Compound, Symmetry, System, Method, Remark, Result
MgAg2TeSe4, Imma, "(110) surface, 13.9 Å film", BLYP, -, average DOS within approximately ±0.2 eV of the Fermi level 0.409 states/eV per atom
Ti2Mo3Si4, P21/c, "(010) surface plane, 13.2 Å thick film", r²SCAN, -, average DOS within approximately ±0.2 eV of the Fermi level 0.612 states/eV per atom
CaPd2Au4, I4/mmm, "(101) surface plane, 12.7 Å thick film", GGA-PBEsol, doubtful, average DOS within approximately ±0.2 eV of the Fermi level 0.327 states/eV per atom
Ca3Cu4Ga4, I-43m, "(100) surface plane, 11.2 Å thick film", r²SCAN+D4, -, average DOS within approximately ±0.2 eV of the Fermi level 0.626 states/eV per atom
Rh5Ni, -, "film with its surfaces parallel to the (110) planes, thickness ≈ 8 Å, indexed as {100} in the underlying cubic cell, Pt substituted for the outermost Ni", HSE, -, average DOS within approximately ±0.2 eV of the Fermi level 1.448 states/eV per atom
Zr2RhAu6, C2/m, "(010) surface plane, 3.8 Å thick film", r²SCAN+SOC, -, average DOS within approximately ±0.2 eV of the Fermi level 0.402 states/eV per atom
Zr4AlAs, P4/mcc, "(101) surface plane, 6.3 Å thick film", r²SCAN+SOC, -, average DOS within approximately ±0.2 eV of the Fermi level 0.958 states/eV per atom
Sc2Hf3N4, P-3m1, -, GGA-PBEsol, -, average DOS within approximately ±0.2 eV of the Fermi level 0.348 states/eV per atom; isotropic shear modulus μ (Hill approximation) 117.9 GPa; Hill Young's modulus EH 298.1 GPa; C11 421.5 GPa; C12 99.05 GPa; C13 112.3 GPa
TiNb, P4/mmm, "(110) surface, 7.2 Å film", r²SCAN+SOC, -, average DOS within approximately ±0.2 eV of the Fermi level 1.641 states/eV per atom
TiNiSi-type LaPdSn, -, "(001) surface plane, 7.9 Å thick film", r²SCAN+SOC, -, average DOS within approximately ±0.2 eV of the Fermi level 0.644 states/eV per atom
WRh2, I41/amd, "(001) surface plane, 22.9 Å thick film", GGA-PBEsol, -, average DOS within approximately ±0.2 eV of the Fermi level 0.775 states/eV per atom
YZn4Ga2, Cmmm, "(110) surface, 7.7 Å film", MGGAC, -, average DOS within approximately ±0.2 eV of the Fermi level 0.331 states/eV per atom